At the optB86b-vdW level, a Ga atom occupying a Si lattice site (Ga_Si) (next to 3 Co, 1 Ni and 1 Si) in HfCoNiSi2 (space group #12) (site fraction 1/12) (remark: doubtful: it includes the strain energy of another functional's geometry) shows a ΔE_sub of 1.06 eV.